LaCuPb (P63/mmc) was studied in r2SCAN, where its bandgap calculated with spin–orbit coupling (SOC) equals 0.00 eV.
Within r2SCAN+rVV10, a random alloy of Cu2CdSnTe3S (I-42m, #121) is found to have a cell volume per atom of 27.3 A^3/atom.
Within r2SCAN, CrCaOTe2(20-1) (C2/m, #12) (top layer a half layer of Cr, then Te) is found to have a surface energy γ of 0.59 J/m^2.
Within r2SCAN+rVV10 with HSE06 band edges, Mg on Dy's site in Na3DyCl6 (P21/c) (in the growth that favours it most) is found to have a defect formation energy at the valence band maximum (q = +1) of 1.08 eV, a defect formation energy at the valence band maximum (q = 0) of 1.24 eV and a defect formation energy at the valence band maximum (q = -1) of 3.20 eV.
GaMg2(10-10) (P-62c, #190) (top layer Mg, then Mg and 2 Ga) was studied in r2SCAN, where its directionally averaged tensile surface stress equals 1.4 N/m.
AlBiF6(01-12) (R-3, #148) (top layer F, then 2 F, from the bulk band edges) was studied in HSE06, where its IP equals 9.59 eV.
A dilute Rh solute in La10Si8O3 (P6/mmm, #191) was studied in r2SCAN (remark: it replaces Si; with a chemical potential of -1.13 eV for the replaced atom), where its E_sol relative to the pure solute element equals -1.24 eV.
Mo7Nb(101) (P4/mmm, #123) (top layer a half layer of Mo, then 2 Mo and 2 Mo) was studied in r2SCAN, where its work function equals 3.91 eV.
The fluorine-vacancy pair (F_O–V_Si) in alpha-quartz silica was studied in r2SCAN (remark: the host may rearrange around v_Si(-2)), where its binding energy ((F_O-V_Si)^{-1} from F_O^{+1} + V_Si^{-2}, energy cost of separating the pair) equals 5.13 eV.
Within r2SCAN, the (10-1) surface of Ca4SiN4 (P21/c) (ending in Ca over Ca and 2 N, from the bulk band edges) is found to have an EA of 0.84 eV.
Within DD-RSH-CAM, an aluminum atom occupying a hafnium lattice site in HfGe2O6 (C2/c, #15) is found to have an ε(+1/0) − Ev of 2.54 eV, an Ec − ε(+1/0) of 5.60 eV, an ε(0/-1) − Ev of 2.88 eV and an Ec − ε(0/-1) of 5.26 eV.
A sulfur atom occupying an oxygen lattice site in zircon-type scandium phosphate was studied in DD-RSH-CAM, where its ε(+4/+2) − Ev equals 1.60 eV, its Ec − ε(+4/+2) equals 7.27 eV, its ε(+2/0) − Ev equals 2.83 eV and its Ec − ε(+2/0) equals 6.05 eV.
An oxygen monovacancy in GaCuSr2O3S (P4/nmm, #129) (Wyckoff position 4f (0.75, 0.25, 0.29), growth conditions most favorable for the defect) was studied in r2SCAN with HSE06 band edges (remark: further charges may be stable), where its defect formation energy at the valence band maximum (q = +2) equals 0.72 eV, its defect formation energy at the valence band maximum (q = +1) equals 1.65 eV and its defect formation energy at the valence band maximum (q = 0) equals 2.66 eV.
Within r2SCAN, a neutral copper monovacancy in CuRbO (I4/mmm, #139) (copper-rich environment) is found to have an unrelaxed defect formation energy of 1.82 eV and a ΔM_net of 1 μB.
Within r2SCAN+rVV10 with HSE06 band edges, Ni on In's site in KInBr4 (Pnna) (remark: further charges may be stable) is found to have an emission linewidth at 300 K for hole capture by the -1 charge state of 0.49 eV.
A fluorine atom occupying an oxygen lattice site in sillenite-type TiBi12O20 (Wyckoff position 8c at (0.19, 0.19, 0.19), growth conditions giving the defect its lowest formation energy) was studied in r2SCAN with HSE06 band edges, where its defect formation energy at the valence band maximum (q = +1) equals -1.90 eV and its defect formation energy at the valence band maximum (q = -1) equals 4.71 eV.
The (0001) surface of CaMnTeO6 (P312) (ending in half a plane of Ca over 3 O) was studied in r2SCAN+U, where its energy of filled surface states above the top of the valence band equals 0.25 eV and its directionally averaged tensile surface stress equals -1.4 N/m.
The chlorine-tungsten pair (Cl_S–W_Mo) in 2H-molybdenum disulfide (P6_3/mmc, #194) was studied in HSE06, where its total magnetization for charge state q = +1 equals 0 μB and its total magnetization for charge state q = 0 equals 1 μB.
NH4SnSO4F(010) (P2_1/c, #14) (top layer SnO, then SO, from the bulk band edges) was studied in r2SCAN+rVV10, where its IP equals 6.61 eV.
Within r2SCAN+rVV10, the (001) surface of Sr2RhN (P4/mmm) (ending in half a plane of Rh over Sr2N) is found to have a vertical relaxation of surface rhodium (negative towards the centre of the slab) of -0.09 Å.
Within r2SCAN with HSE06 band edges, a lanthanum monovacancy in LaAlO3 (lanthanum aluminate) (Cmcm, #63) (Wyck. 4a, frac. coords. 0 0 0, most defect-favoring growth limit) is found to have a formation energy with the Fermi level at midgap of 2.95 eV.
An arsenic monovacancy in CuAsO4 (C2/m, #12) was studied in r2SCAN+rVV10 with HSE06 band edges (remark: further charges may be stable), where its unpaired electron count at charge +1 equals 0.00, its unpaired electron count at charge 0 equals 1 and its unpaired electron count at charge -1 equals 2.
A self-trapped hole in CaIn2S4 (calcium indium sulfide) (Cccm, #66) was studied in r2SCAN, where its polaron binding energy equals 0.03 eV, its level energy relative to the VBM (E − E_VBM) equals 0.89 eV and its energy cost of the lattice distortion equals 0.86 eV.
Within HSE06, a scandium atom occupying a silicon lattice site complexed with a vanadium atom occupying a silicon lattice site in 4H-silicon carbide (P6_3mc, #186) is found to have a binding energy (EF at the VBM, energy cost of separating the pair) of 0.42 eV, a binding energy (EF at midgap, energy cost of separating the pair) of 0.35 eV, a binding energy (EF at the CBM, energy cost of separating the pair) of -0.46 eV and a binding energy (neutral pair from neutral constituents, energy cost of separating the pair) of 1.45 eV.
Within r2SCAN with HSE06 band edges, Be on Ga's site in CuBeGaSe3 (Cm) is found to have an ε(0/-1) − Ev of 0.12 eV and an Ec − ε(0/-1) of 1.67 eV.
The (112) surface of Ba3Sc2O5S (P4/mmm) (ending in Sc over Ba, from the bulk band edges) was studied in HSE06, where its EA equals -0.57 eV.
A nitrogen-on-sulfur antisite defect in Sr(SCN)2 (strontium thiocyanate) (C2/c, #15) was studied in r2SCAN with HSE06 band edges, where its ε(+1/0) − Ev equals 0.66 eV, its Ec − ε(+1/0) equals 4.35 eV, its ε(0/-1) − Ev equals 1.70 eV and its Ec − ε(0/-1) equals 3.31 eV.
Within r2SCAN, a self-trapped hole in Bi6MgO16S2 (C2, #5) is found to have a polaron binding energy of 0.67 eV, a level energy relative to the VBM (E − E_VBM) of 1.61 eV, an energy cost of the lattice distortion of 0.94 eV and a hopping barrier of 0.26 eV.
A random alloy of Sr0.743Ba0.257O2 (I4/mmm) was studied in r2SCAN, where its cell volume per atom equals 15.0 A^3/atom.
Al on Zn's site in Cu2ZnSiTeS3 (Cm) was studied in r2SCAN with HSE06 band edges (remark: further charges may be stable), where its ε(+1/-1) − Ev equals 1.46 eV and its Ec − ε(+1/-1) equals 0.39 eV.
An antimony interstitial in β-antimony trioxide (optimal growth conditions for forming the defect) was studied in r2SCAN with HSE06 band edges, where its formation energy with the Fermi level at midgap equals 2.30 eV.
Within r2SCAN with HSE06 band edges, an indium monovacancy in InCa3P3 (Pnma, #62) (remark: further charges may be stable) is found to have an unpaired electron count at charge +3 of 0.00, an unpaired electron count at charge +1 of 0.00, an unpaired electron count at charge -2 of 1 and an unpaired electron count at charge -3 of 0.00.